DFT-PBE gives Ni3FeB4 [Pm] (remark: doubtful: it includes the strain energy of another functional's geometry) a formation energy per atom of -0.29 eV/atom.

DFT-PBEsol predicts that CaSrSn2O6 [P4/mmm] (at 4 GPa) has a calculated E_g (direct) of 1.883 eV.